Calculated properties

r2SCAN meta-GGA predicts that an extra Mo atom in amorphous Ti42C17N41 (relaxed from the largest voids, mean over sites) (remark: this method missed its lab check; a learned potential made the glass; single hops understate the barrier to diffusion) has a single-hop diffusion barrier, easiest hop of 1.21 eV and an E_sol at the saddle point of the easiest hop, referenced to bulk Mo of 1.88 eV.

RPBE on r²SCAN geometries gives an extra Sn atom in amorphous W2N (relaxed from the largest voids, mean over sites) (remark: the same calculation in r2SCAN missed its lab check; a learned potential made the glass; a lower path may be missing; the glass settled further at some sites; single hops understate the barrier to diffusion) a single-hop diffusion barrier, easiest hop of 2.79 eV and an E_sol at the saddle point of the easiest hop, referenced to bulk Sn of 3.78 eV.

PBEsol on r²SCAN geometries predicts that an extra Al atom in amorphous TaN (relaxed from the largest voids, mean over sites) (remark: the same calculation in r2SCAN missed its lab check; a learned potential made the glass; some hops end in hardly any well; some hops don't start from their lowest state; single hops understate the barrier to diffusion) has a single-hop diffusion barrier, easiest hop of 1.25 eV and an E_sol at the saddle point of the easiest hop, referenced to bulk Al of 1.52 eV.

PBEsol on r²SCAN geometries predicts that a single interstitial Ir atom in a-Mo2C (inserted into the largest voids, then relaxed, average over sites) (remark: the same calculation in r2SCAN missed its lab check; a learned potential made the glass; other atoms move most in some hops; single hops understate the barrier to diffusion) has a single-hop diffusion barrier, easiest hop of 2.25 eV and an E_sol at the saddle point of the easiest hop, referenced to bulk Ir of 3.01 eV.

r2SCAN meta-GGA gives an extra Ir atom in amorphous Ru70Ta30 (relaxed from the largest voids, mean over sites) (remark: this method missed its lab check; a learned potential made the glass; single hops understate the barrier to diffusion) a single-hop diffusion barrier, easiest hop of 1.93 eV.

RPBE on r²SCAN geometries predicts that a single interstitial Ru atom in a-NbN (inserted into the largest voids, then relaxed, average over sites) (remark: the same calculation in r2SCAN missed its lab check; a learned potential made the glass; the glass settled further at some sites; single hops understate the barrier to diffusion) has a single-hop diffusion barrier, easiest hop of 1.71 eV and an E_sol at the saddle point of the easiest hop, referenced to bulk Ru of 2.34 eV.

r2SCAN meta-GGA gives an extra Ir atom in amorphous Ru46W28N26 (relaxed from the largest voids, mean over sites) (remark: this method missed its lab check; a learned potential made the glass; some hops don't start from their lowest state; single hops understate the barrier to diffusion) a single-hop diffusion barrier, easiest hop of 1.19 eV and an E_sol at the saddle point of the easiest hop, referenced to bulk Ir of 2.17 eV.

RPBE on r²SCAN geometries predicts that a single interstitial Ge atom in a-Ta36Si14N50 (inserted into the largest voids, then relaxed, average over sites) (remark: the same calculation in r2SCAN missed its lab check; a learned potential made the glass; the glass settled further at some sites; other atoms move most in some hops; single hops understate the barrier to diffusion) has a single-hop diffusion barrier, easiest hop of 1.19 eV and an E_sol at the saddle point of the easiest hop, referenced to bulk Ge of 2.53 eV.

PBEsol on r²SCAN geometries predicts that a single interstitial Pb atom in a-Pd78Cu6Si16 (inserted into the largest voids, then relaxed, average over sites) (remark: the same calculation in r2SCAN missed its lab check; a learned potential made the glass; single hops understate the barrier to diffusion) has a single-hop diffusion barrier, easiest hop of 1.26 eV.

r2SCAN meta-GGA predicts that a single interstitial W atom in a-TaN (inserted into the largest voids, then relaxed, average over sites) (remark: this method missed its lab check; a learned potential made the glass; other atoms move most in some hops; the glass settled further at some sites; some hops end in hardly any well; single hops understate the barrier to diffusion) has a single-hop diffusion barrier, easiest hop of 1.94 eV and an E_sol at the saddle point of the easiest hop, referenced to bulk W of 3.25 eV.

PBEsol on r²SCAN geometries predicts that a single interstitial Rh atom in a-Ta4N (inserted into the largest voids, then relaxed, average over sites) (remark: the same calculation in r2SCAN missed its lab check; a learned potential made the glass; single hops understate the barrier to diffusion) has a single-hop diffusion barrier, easiest hop of 2.26 eV and an E_sol at the saddle point of the easiest hop, referenced to bulk Rh of 1.16 eV.

RPBE on r²SCAN geometries gives a single interstitial Mo atom in a-Ta75Si25 (inserted into the largest voids, then relaxed, average over sites) (remark: the same calculation in r2SCAN missed its lab check; a learned potential made the glass; single hops understate the barrier to diffusion) a single-hop diffusion barrier, easiest hop of 1.26 eV and an E_sol at the saddle point of the easiest hop, referenced to bulk Mo of 2.33 eV.

r2SCAN meta-GGA predicts that a single interstitial Zr atom in a-TiN (inserted into the largest voids, then relaxed, average over sites) (remark: this method missed its lab check; a learned potential made the glass; the glass settled further at some sites; single hops understate the barrier to diffusion) has a single-hop diffusion barrier, easiest hop of 2.33 eV and an E_sol at the saddle point of the easiest hop, referenced to bulk Zr of 1.11 eV.

r2SCAN meta-GGA predicts that a single interstitial Mo atom in a-Ti42Si8N50 (inserted into the largest voids, then relaxed, average over sites) (remark: this method missed its lab check; a learned potential made the glass; other atoms move most in some hops; single hops understate the barrier to diffusion) has a single-hop diffusion barrier, easiest hop of 1.41 eV and an E_sol at the saddle point of the easiest hop, referenced to bulk Mo of 2.26 eV.

PBEsol on r²SCAN geometries gives an extra Ag atom in amorphous Ta2N (relaxed from the largest voids, mean over sites) (remark: the same calculation in r2SCAN missed its lab check; a learned potential made the glass; other atoms move most in some hops; single hops understate the barrier to diffusion) a single-hop diffusion barrier, easiest hop of 2.14 eV and an E_sol at the saddle point of the easiest hop, referenced to bulk Ag of 3.04 eV.

RPBE on r²SCAN geometries predicts that a single interstitial Sn atom in a-Ta50C25N25 (inserted into the largest voids, then relaxed, average over sites) (remark: the same calculation in r2SCAN missed its lab check; a learned potential made the glass; other atoms move most in some hops; a lower path may be missing; the glass settled further at some sites; single hops understate the barrier to diffusion) has a single-hop diffusion barrier, easiest hop of 1.75 eV and an E_sol at the saddle point of the easiest hop, referenced to bulk Sn of 3.96 eV.